{"compound": "WSi2", "space_group": "I4/mmm, no. 139", "system": "Ga_i migration", "method": "optB86b-vdW on r²SCAN geometries", "remark": "not checked against measurements; a lower, disordered structure isn't counted", "migration barrier within the (001) plane [eV]": 0.46, "E_m (3D) [eV]": 2.76}
{"compound": "a 6-layer stack of WS2 in AbA BcB CaC AbA CaC BcB stacking", "system": "sites lettered from the bottom, anions in capitals", "method": "rev-vdW-DF2", "remark": "not checked against measurements", "interlayer gap d between layers 1 and 2 from the bottom, measured between facing atomic planes [Å]": 3.052, "interlayer gap d between layers 2 and 3 from the bottom, measured between facing atomic planes [Å]": 3.051, "interlayer gap d between layers 3 and 4 from the bottom, measured between facing atomic planes [Å]": 3.051, "interlayer gap d between layers 4 and 5 from the bottom, measured between facing atomic planes [Å]": 3.051, "interlayer gap d between layers 5 and 6 from the bottom, measured between facing atomic planes [Å]": 3.052}
{"compound": "amorphous In-Ga-Zn oxide (In:Ga:Zn = 5:1:3)", "system": "O atom (neighbours Zn at 1.97 Å (which has 4 O), Zn at 1.99 Å (4 O), In at 2.07 Å (5 O), In at 2.20 Å (6 O)), defect-free, quenched sample 6, 1 eV broadening, energy scale calibrated to ZnO's measured peak", "method": "LAK with a full core hole on r²SCAN geometries", "remark": "not checked against measurements; a learned potential made the glass", "O K-edge absorption cross section at the 1st of 2 peaks [Mb]": 1.10, "oxygen K-edge photoabsorption cross section at peak 2 of 2 [Mb]": 0.80}
{"compound": "Ge(110):H (1 H per top Ge)", "system": "etch step (*Ge)(*GeH)2Ge• + CCl4(g) → (*Ge)(*GeH)2GeCl + CCl3(g) (the dangling bond taking Cl from CCl4), 1.36 nm² cell", "method": "r²SCAN+rVV10", "zero-point energy term ΔZPE in the reaction barrier from the adsorbed state [eV]": -0.01, "ΔE_ZPE of the transition state vs. separated reactants [eV]": -0.01, "ΔE_ZPE of adsorption into the pre-reaction state [eV]": 0, "ZPE(separated products) − ZPE(separated reactants) [eV]": -0.02}
{"compound": "clean Au(111) single-crystal surface", "system": "ordered monolayer of the amine C12H27N (R-NH2 → RNH2*, R = dodecyl)", "method": "BEEF-vdW on rev-vdW-DF2 geometries", "remark": "this kind of calculation missed its lab check; without the herringbone reconstruction; at one density or more, not every molecule is bonded to the surface", "most stable coverage by energy per molecule (among 3.92, 4.58 and 5.49) [molecules/nm²]": 5.49}
{"compound": "amorphous indium gallium zinc oxide with an atomic ratio of In:Ga:Zn = 3:2:1", "system": "O atom (bonded to 2 In and 1 Ga; 3.97 Å from the defect) at interstitial H (charge -1; as a hydroxyl; nearest metals In at 2.6 Å, Zn at 2.6 Å, In at 2.7 Å, Ga at 2.8 Å and Ga at 3.0 Å)", "method": "DFT-r2SCAN", "remark": "such values missed their lab check; a learned potential made the glass; it may ionize in a larger cell; metals trap two of the electrons, and in HSE06 such forms are almost never as stable as charge +1", "¹⁷O quadrupolar coupling constant C_Q [MHz]": 4.13, "electric field gradient asymmetry parameter": 0.52}
{"compound": "N vacancy near the interface of SiO2 on Si3N4 (model 2)", "system": "6.3 Å into the amorphous Si3N4 from interface 2, at a site bonded to 3 Si", "method": "DFT-HSE06", "remark": "one site in one model; this method missed its lab check", "E_t − E_v (+2/+1), a-Si3N4 [eV]": 1.12, "separation between the amorphous Si3N4 conduction-band edge and the +2/+1 trap level, E_C − E_t [eV]": 3.33, "E_t − E_v (+2/+1), a-SiO2 [eV]": 3.73, "separation between the amorphous SiO2 conduction-band edge and the +2/+1 trap level, E_C − E_t [eV]": 3.75, "E_t − E_v (+1/0), a-Si3N4 [eV]": 1.52, "separation between the amorphous Si3N4 conduction-band edge and the +1/0 trap level, E_C − E_t [eV]": 2.93}
{"compound": "Ga_Ag at the fcc Ag Σ9 (221)[1-10] symmetric tilt grain boundary", "system": "one Ga atom per 0.51 nm² of boundary, pulled along its normal at 0 K with the lateral lattice held, 80-site bicrystal 5.8 Å across at its narrowest with boundaries 14 Å apart", "method": "DFT-PBEsol", "remark": "not checked against measurements", "last normal stress before it first gives way [GPa]": 8.8}
{"compound": "•N=Si2 center near the interface of Si3N4 on Si(001)", "system": "3.0 Å into the amorphous Si3N4 from interface 1, total charge 0, reaction: N-H + H′2 → N-H′ + HH′", "method": "DFT-HSE06", "remark": "one path at one site in one model; the products have a lower arrangement; not checked against measurements", "activation energy of the reverse reaction [eV]": 1.63, "reaction energy [eV]": 0.41}
{"compound": "an extra He atom in amorphous Ta2N", "system": "in one cell, at the highest saddle of the easiest endless path, with nearby atoms Ta 1.82, Ta 2.05, Ta 2.19 Å away, without zero-point energy", "method": "DFT-r2SCAN", "remark": "not checked against measurements; one hop may have a higher saddle; for H in metallic glasses such barriers are mostly above the measured ones; a learned potential made the glass", "E_P per atom, from He gas [eV]": 4.02}
{"compound": "TiSi2", "space_group": "Cmcm, no. 63", "system": "N_i migration, in the slowest direction, along [010]", "method": "r²SCAN + harmonic transition-state theory", "remark": "not checked against measurements; an unconverged hop may be higher", "log10 of the diffusion coefficient in m²/s at 100 °C": -25.6, "log10 of the diffusion coefficient in m²/s at 400 °C": -16.8, "log10 of the diffusion coefficient in m²/s at 800 °C": -12.7, "activation energy for diffusion from the Arrhenius slope at 400 °C [eV]": 1.47, "log₁₀ of the diffusivity prefactor in m²/s at 400 °C": -5.8}
{"compound": "gas-phase ion-pair formation e⁻ + AsMe2(NiPr2) → AsMe2⁻ + NiPr2⁺ (rearranged) + e⁻", "method": "ωB97M-V//ωB97X-D3(BJ)", "remark": "not checked against measurements", "thermochemical onset at 0 K [eV]": 6.31}
{"compound": "beta-Si3N4", "system": "magnesium-for-silicon substitution neighboring hydrogen at an interstitial site, net spin 1 μB at charge 0 and 0 μB at charge -1, in a metastable form at charge -1", "method": "DD-r²SCAN", "ε(0/−1) − E_v [eV]": 1.45, "E_c − ε(0/−1) [eV]": 5.50}
{"compound": "nitrogen vacancy (V_N) in the vicinity of the SiO2/GaN(1-100) interface", "system": "0.5 Å into the GaN from interface 1, at a site bonded to 3 Ga + 1 Si", "method": "HISS", "remark": "one site in one model; a metastable level in HSE06; includes a wider rearrangement of the stack; the same calculation in HSE06 missed its lab check", "(+2/+1) charge transition level above the VBM of GaN [eV]": 1.69}
{"compound": "4H-SiC", "space_group": "P63mc, no. 186", "system": "rhenium-for-silicon substitution, 4H polytype, charge +1, spin 1, on the quasi-cubic site of Si, about C3v symmetry, nucleus: C with 3 Si at 1.89 to 1.91 Å and 1 Re at 1.97 Å, 1.97 Å from the atom with the most spin, mean of 3 alike", "method": "r²SCAN on HSE06 geometries", "Voronoi spin population of the atom [electrons]": 0.050}
{"compound": "h-BN", "space_group": "P63/mmc", "system": "B on N's site, net spin 1 μB at charge +1 and 0 μB at charge 0", "method": "DD-r²SCAN", "remark": "such values missed their lab check", "vertical photoluminescence energy for electron capture at charge +1 [eV]": 4.05, "E_abs for electron photoemission to the conduction band from q = 0 (vertical) [eV]": 6.39, "vertical emission energy for radiative hole capture at charge state 0 [eV]": 0.35, "vertical photoionization energy for hole emission from charge state +1 [eV]": 2.69}
{"compound": "indium gallium oxide (amorphous, 1 In per 5 Ga)", "system": "O atom (bonded to 1 In and 2 Ga; 3.89 Å from the defect) at interstitial H (charge +1; as a hydroxyl; nearest metals Ga at 2.4 Å, Ga at 2.6 Å, Ga at 2.7 Å, In at 2.8 Å and In at 2.9 Å)", "method": "DFT-r2SCAN", "remark": "such values missed their lab check; a learned potential made the glass", "¹⁷O quadrupolar coupling constant C_Q [MHz]": 6.03, "electric field gradient asymmetry parameter": 0.40}
{"compound": "one Ne atom on free-standing graphene with a four-atom hole (one C and its three neighbours)", "method": "transition-state theory on rev-vdW-DF2 on r²SCAN+rVV10 geometries", "remark": "not checked against measurements; rough, by a factor of ten or more; no tunnelling", "log10 k (through-sheet barrier-crossing rate k in s⁻¹ per opening, from gas at 1 bar, 25 °C)": -22.4, "log10 k (through-sheet barrier-crossing rate k in s⁻¹ per opening, from gas at 1 bar, 400 °C)": -6.5}
{"compound": "W(110)–amorphous HfO2–W(110) junction with O added at an areal density of 6.2 nm⁻²", "system": "added O atom (bonded to 3 W at 2.11 to 2.26 Å and 2 Hf at 2.41 to 2.43 Å; 1.4 Å outside the electrode's outer plane) at interstitial O (1.4 Å outside the electrode's outer plane) in a stack", "method": "r²SCAN ΔSCF", "remark": "atoms' shifts narrowly missed their lab check; one small model of the interface; the stack has a lower, rebuilt form; the shift's zero is unsure by a few tenths of an eV", "O 1s core-level shift relative to the mean binding energy 3 to 5.5 Å from the metal in defect-free amorphous HfO2 [eV]": -0.03}
{"compound": "rutile GeO2 (P42/mnm) with a 2.08% Ce fraction on the Ge sublattice (7.5×10²⁰ cm⁻³)", "system": "periodic array of neutral dopants, at the undoped r2SCAN lattice, site symmetry mmm, no spin-orbit coupling", "method": "DFT-r2SCAN", "remark": "not checked against measurements; another form is close in energy, and other methods may prefer it", "mean energy of the Ce f level in the conduction band (above the valence band edge) [eV]": 3.08, "bottom of the Ce f level in the conduction band (above the valence band edge) [eV]": 2.81, "top of the Ce f level in the conduction band (above the valence band edge) [eV]": 3.47, "filling of the Ce f level in the conduction band [%]": 0.0, "share on Ce of the Ce f level in the conduction band [%]": 92}
{"compound": "a free-standing (101) film of 6 cation layers cut from tetragonal (P42/nmc) ZrO2", "system": "indexed on a 3.6 × 3.6 × 5.2 Å cell, with 2 H2O taken up on each face per 45 Å² cell", "method": "r²SCAN+rVV10", "remark": "not checked against measurements; sensitive to the arrangement of H; the k-mesh can miss a band edge", "electron affinity E_vac − E_C (bulk E_C, avg. of both faces) [eV]": 2.39}
{"compound": "bare monoclinic-phase HfO2 (001) substrate", "system": "Cl atom (bonded to Si; one of 2 alike) of intact adsorbed SiCl4, coverage 0.95 per nm²", "method": "HSE06 ΔSCF on r²SCAN+rVV10 geometries", "remark": "its lab check passed, but had no case like this; the surface is metastable, as it has a lower form; at best metastable, as a reacted form is lower", "Cl 2p3/2 binding energy (referenced to the vacuum level of the adsorbate-free surface, calibrated to one measured line) [eV]": 203.20}
{"compound": "V_O with added S near the a-SiO2/a-InGaZnO4 interface (model 2)", "system": "1.3 Å into the amorphous InGaZnO4 from interface 2", "method": "DFT-r2SCAN", "remark": "one site in one model; a lower structure may be missing; the passivant doesn't stay bonded at the defect; an unsure charge correction; its depth differs with its charge; not checked against measurements", "E_b(S) at E_F = E_V of a-InGaZnO4 (vs. free S atom, E_b > 0 means bound) [eV]": 6.40}
{"compound": "monolayer SnSe (SnS type)", "system": "at +4% biaxial strain, in a form that is relaxed from a start with the two planes slid opposite ways, and the metals close together between the chalcogens, on the polar form's lattice", "method": "r²SCAN+rVV10", "remark": "not checked against measurements", "relative energy E_rel with the polar configuration as reference [meV per 4-atom cell]": 172.12}
{"compound": "wurtzite BeO", "system": "K_i migration, path: the lowest for long-range travel within one plane, charge +1", "method": "DFT-r2SCAN", "remark": "a rival form or path lies close; not checked against measurements", "energy barrier to migration with the cell volume changed hydrostatically by -1.5% [eV]": 1.142, "energy barrier to migration with the cell volume changed hydrostatically by +1.5% [eV]": 1.134, "hopping barrier for (001) biaxial strain of -2% [eV]": 0.636, "hopping barrier for (001) biaxial strain of +2% [eV]": 1.586, "E_m under [100] uniaxial stress at -1% strain (most favourable orientation) [eV]": 1.038, "E_m under [100] uniaxial stress at +1% strain (most favourable orientation) [eV]": 1.224}
{"compound": "Si-I", "system": "sulfur on a lattice site neighboring nickel at an interstitial site, in its lowest form at each charge", "method": "DFT-r2SCAN", "lowest principal value of the force dipole tensor at defect charge q = +1, Fermi level at the top of the valence band (positive when it dilates the crystal) [eV]": 0.5, "middle principal elastic dipole moment at charge +1, Fermi level at VBM (sign convention: positive expands the crystal) [eV]": 1.8, "highest elastic dipole principal value for the defect with charge +1, Fermi level at the top of the valence band (expansion positive) [eV]": 8.5}
{"compound": "clean Rh(111) single-crystal surface", "system": "ordered monolayer of the phosphonic acid C11H26NO3P (R-PO(OH)2 → RPO3H* + ½ H2, R = 11-aminoundecyl)", "method": "BEEF-vdW on rev-vdW-DF2 geometries", "remark": "this kind of calculation missed its lab check", "most stable coverage by energy per molecule (among 3.22, 4.02 and 4.6) [molecules/nm²]": 3.22}
{"compound": "exchange reaction ScH2Cl(g) + SiH4(g) → ScH3(g) + SiH3Cl(g)", "method": "collision-limit rate theory on CCSD(T)//ωB97X-D3(BJ)", "remark": "not checked against measurements; no saddle was found, and the real rate may be far lower", "upper bound on log10 k_HPL at 100 °C (k in cm³/molecule/s)": -30.5, "upper bound on log10 k_HPL at 200 °C (k in cm³/molecule/s)": -26.0, "upper bound on log10 k_HPL at 300 °C (k in cm³/molecule/s)": -23.1, "upper bound on log10 k_HPL at 400 °C (k in cm³/molecule/s)": -21.0}
{"compound": "Ru(0001)–amorphous SiO2–Ru(0001) junction with O added at an areal density of 1.1 nm⁻²", "system": "Si atom (bonded to 3 O at 1.65 to 1.67 Å and 1 N at 1.65 Å; bonded to the added N; 5.4 Å into the amorphous SiO2 from the electrode's outer plane) at N on O's site (4.4 Å into the amorphous SiO2 from the electrode's outer plane) in a stack", "method": "PBEsol ΔSCF on r²SCAN geometries", "remark": "atoms' shifts narrowly missed their lab check; one small model of the interface; the frozen core made Si's shifts 12% too large in test molecules", "change in the same atom's Si 2p binding energy on introducing the defect [eV]": -2.60, "initial-state Si 2p binding energy shift relative to the same atom in the defect-free structure [eV]": -1.57, "Si 2p ΔBE, final-state part (with defect minus without, same atom) [eV]": -1.03}
{"compound": "nitrogen vacancy (V_N) in the vicinity of the Al2SiO5/GaN(0001) interface", "system": "0.8 Å into the GaN from interface 2, the N face, (000-1), of GaN against Al2SiO5", "method": "HISS", "remark": "one site in one model; a metastable level in HSE06; includes a wider rearrangement of the stack; the same calculation in HSE06 missed its lab check", "(+3/+2) charge transition level above the VBM of GaN [eV]": 1.17, "(+2/+1) charge transition level above the VBM of GaN [eV]": 1.08, "(+1/0) charge transition level above the VBM of GaN [eV]": 3.88}
{"compound": "indium zinc oxide (amorphous, 1 In per 1 Zn)", "system": "O atom (bonded to 2 In and 2 Zn; 3.16 Å from the defect) at an O vacancy (charge +2; the missing O was bonded to 4 In; nearest metals In at 1.7 Å, In at 2.5 Å, In at 2.7 Å, In at 2.7 Å and Zn at 3.5 Å)", "method": "HSE06 on r²SCAN geometries", "remark": "such values missed their lab check; a learned potential made the glass; the structure isn't a minimum in HSE06", "¹⁷O quadrupolar coupling constant C_Q [MHz]": 2.92}
{"compound": "surface reaction MoO2Br2* + Si* → MoO2Br* + SiBr* on the Si-terminated Mo5Si3(110) surface", "method": "RPBE//rev-vdW-DF2", "reaction barrier referenced to the separately adsorbed reactants [eV]": 0.93}